| Formula | Case | Method | Remark | Result |
|---|---|---|---|---|
| an isolated pair of neutral Pt and Hg atoms | lowest electronic state found, relative to the separate atoms | scalar-relativistic Hartree-Fock | not checked against measurements; lacks spin-orbit coupling, which matters here | V(r = 2 Å) 5.192 eV; V(r = 2.2 Å) 1.911 eV; V(r = 2.4 Å) 0.526 eV |
| free pair of neutral argon and cesium atoms | lowest-energy state found, with respect to the isolated atoms | scalar-relativistic CCSD(T) | not checked against measurements | V(r = 2.6 Å) 1.198 eV; V(r = 2.8 Å) 0.610 eV; V(r = 3 Å) 0.312 eV; V(r = 3.25 Å) 0.140 eV; V(r = 3.5 Å) 0.069 eV; V(r = 3.75 Å) 0.038 eV |
| free pair of neutral oxygen and cobalt atoms | lowest-energy state found, with respect to the isolated atoms | scalar-relativistic LDA | not checked against measurements | V(r = 0.9 Å) 33.35 eV; V(r = 1 Å) 16.35 eV; V(r = 1.1 Å) 5.862 eV; V(r = 1.2 Å) -0.392 eV; V(r = 1.3 Å) -3.881 eV; V(r = 1.4 Å) -5.617 eV |
| an isolated pair of neutral Al and Cl atoms | lowest electronic state found, relative to the separate atoms | scalar-relativistic Hartree-Fock | not checked against measurements | V(r = 0.4 Å) 1089.2 eV; V(r = 0.45 Å) 803.7 eV; V(r = 0.5 Å) 592.3 eV; V(r = 0.6 Å) 339.7 eV; V(r = 0.7 Å) 209.3 eV; V(r = 0.8 Å) 136.9 eV |
| system of two uncharged Pd atoms in free space | lowest-energy state found, with respect to the isolated atoms | scalar-relativistic ωB97M-V | not checked against measurements | V(r = 0.35 Å) 8369.1 eV; V(r = 0.4 Å) 5734.3 eV; V(r = 0.45 Å) 4097.6 eV; V(r = 0.5 Å) 3028.3 eV; V(r = 0.6 Å) 1728.0 eV; V(r = 0.7 Å) 992.2 eV |
| free pair of neutral oxygen and lutetium atoms | lowest-energy state found, with respect to the isolated atoms | scalar-relativistic ωB97M-V | not checked against measurements | V(r = 0.2 Å) 8990.5 eV; V(r = 0.25 Å) 5477.0 eV; V(r = 0.3 Å) 3555.1 eV; V(r = 0.35 Å) 2376.6 eV; V(r = 0.4 Å) 1630.4 eV; V(r = 0.45 Å) 1150.7 eV |
| free pair of neutral iron and ruthenium atoms | lowest-energy state found, with respect to the isolated atoms | scalar-relativistic MP2 | not checked against measurements; less sure, as one determinant describes the pair poorly; far from CCSD(T), as second order isn't enough | V(r = 1.6 Å) -1.631 eV |
| free pair of neutral nickel and thallium atoms | lowest-energy state found, with respect to the isolated atoms | scalar-relativistic ωB97M-V | not checked against measurements; lacks spin-orbit coupling, which matters here | V(r = 1.6 Å) 12.29 eV; V(r = 1.8 Å) 4.235 eV; V(r = 2 Å) 0.551 eV; V(r = 2.2 Å) -1.072 eV |
| free pair of neutral beryllium and strontium atoms | lowest-energy state found, with respect to the isolated atoms | scalar-relativistic MP2 | not checked against measurements | V(r = 0.35 Å) 962.0 eV; V(r = 0.4 Å) 692.7 eV; V(r = 0.45 Å) 507.0 eV; V(r = 0.5 Å) 378.8 eV; V(r = 0.6 Å) 225.8 eV; V(r = 0.7 Å) 144.2 eV |
| free pair of neutral titanium and rhodium atoms | lowest-energy state found, with respect to the isolated atoms | scalar-relativistic PBE0 | not checked against measurements | V(r = 1.2 Å) 33.78 eV; V(r = 1.3 Å) 17.99 eV; V(r = 1.4 Å) 8.297 eV; V(r = 1.5 Å) 2.436 eV; V(r = 1.6 Å) -0.928 eV; V(r = 1.8 Å) -3.598 eV |
| free pair of neutral rubidium and bismuth atoms | lowest-energy state found, with respect to the isolated atoms | scalar-relativistic PBE0 | not checked against measurements | V(r = 0.8 Å) 720.5 eV; V(r = 0.9 Å) 449.3 eV; V(r = 1 Å) 288.7 eV |
| free pair of neutral phosphorus and molybdenum atoms | lowest-energy state found, with respect to the isolated atoms | scalar-relativistic MP2 | not checked against measurements | V(r = 0.2 Å) 11403.0 eV; V(r = 0.25 Å) 6981.0 eV; V(r = 0.3 Å) 4571.4 eV; V(r = 0.35 Å) 3175.5 eV; V(r = 0.4 Å) 2284.0 eV; V(r = 0.45 Å) 1634.8 eV |
| free pair of neutral silicon and titanium atoms | lowest-energy state found, with respect to the isolated atoms | scalar-relativistic PBE0 | not checked against measurements | V(r = 0.15 Å) 10700.4 eV; V(r = 0.2 Å) 6121.7 eV; V(r = 0.25 Å) 3878.1 eV; V(r = 0.3 Å) 2660.6 eV; V(r = 0.35 Å) 1826.3 eV; V(r = 0.4 Å) 1278.6 eV |
| free pair of neutral lithium and tellurium atoms | lowest-energy state found, with respect to the isolated atoms | scalar-relativistic Hartree-Fock | not checked against measurements | V(r = 0.1 Å) 10381.5 eV; V(r = 0.125 Å) 7173.2 eV; V(r = 0.15 Å) 5243.5 eV; V(r = 0.2 Å) 3126.6 eV; V(r = 0.25 Å) 1996.9 eV; V(r = 0.3 Å) 1325.5 eV |
| free pair of neutral bromine and molybdenum atoms | lowest-energy state found, with respect to the isolated atoms | scalar-relativistic MP2 | not checked against measurements | V(r = 0.45 Å) 3127.7 eV; V(r = 0.5 Å) 2246.6 eV; V(r = 0.6 Å) 1200.6 eV; V(r = 0.7 Å) 701.4 eV; V(r = 0.8 Å) 437.0 eV; V(r = 0.9 Å) 280.3 eV |
| an isolated pair of neutral Na and Te atoms | lowest electronic state found, relative to the separate atoms | scalar-relativistic LDA | not checked against measurements | V(r = 1.3 Å) 26.58 eV; V(r = 1.4 Å) 17.98 eV; V(r = 1.5 Å) 12.19 eV; V(r = 1.6 Å) 8.131 eV; V(r = 1.8 Å) 3.073 eV; V(r = 2 Å) 0.381 eV |
| free pair of neutral beryllium and silver atoms | lowest-energy state found, with respect to the isolated atoms | scalar-relativistic CCSD(T) | not checked against measurements | V(r = 0.4 Å) 757.2 eV; V(r = 0.45 Å) 548.7 eV; V(r = 0.5 Å) 408.9 eV; V(r = 0.6 Å) 241.4 eV; V(r = 0.7 Å) 147.6 eV; V(r = 0.8 Å) 89.49 eV |
| free pair of neutral sodium and scandium atoms | lowest-energy state found, with respect to the isolated atoms | scalar-relativistic CCSD(T) | not checked against measurements | V(r = 0.4 Å) 1058.2 eV; V(r = 0.45 Å) 766.3 eV; V(r = 0.5 Å) 558.2 eV; V(r = 0.6 Å) 313.8 eV; V(r = 0.7 Å) 191.5 eV; V(r = 0.8 Å) 126.0 eV |
| an isolated pair of neutral Ca and Hf atoms | lowest electronic state found, relative to the separate atoms | scalar-relativistic PBE0 | not checked against measurements; lacks spin-orbit coupling, which matters here | V(r = 2.8 Å) -0.294 eV |
| free pair of neutral copper and rubidium atoms | lowest-energy state found, with respect to the isolated atoms | scalar-relativistic ωB97M-V | not checked against measurements | V(r = 0.6 Å) 968.5 eV; V(r = 0.7 Å) 548.7 eV; V(r = 0.8 Å) 309.3 eV; V(r = 0.9 Å) 182.6 eV; V(r = 1 Å) 112.3 eV; V(r = 1.1 Å) 71.05 eV |
| free pair of neutral sulfur and zirconium atoms | lowest-energy state found, with respect to the isolated atoms | scalar-relativistic Hartree-Fock | not checked against measurements | V(r = 1.8 Å) 0.270 eV; V(r = 2 Å) -2.625 eV |
| free pair of neutral manganese and hafnium atoms | lowest-energy state found, with respect to the isolated atoms | scalar-relativistic LDA | not checked against measurements | V(r = 0.3 Å) 9898.0 eV; V(r = 0.35 Å) 6570.1 eV; V(r = 0.4 Å) 4444.7 eV; V(r = 0.45 Å) 3077.6 eV; V(r = 0.5 Å) 2188.4 eV; V(r = 0.6 Å) 1173.0 eV |
| free pair of neutral rubidium and yttrium atoms | lowest-energy state found, with respect to the isolated atoms | scalar-relativistic r2SCAN | not checked against measurements | V(r = 0.3 Å) 9113.2 eV; V(r = 0.35 Å) 6090.5 eV; V(r = 0.4 Å) 4246.4 eV; V(r = 0.45 Å) 3097.4 eV; V(r = 0.5 Å) 2259.9 eV; V(r = 0.6 Å) 1217.5 eV |
| free pair of neutral copper and technetium atoms | lowest-energy state found, with respect to the isolated atoms | scalar-relativistic CCSD(T) | not checked against measurements | V(r = 2 Å) -0.162 eV; V(r = 2.2 Å) -0.984 eV |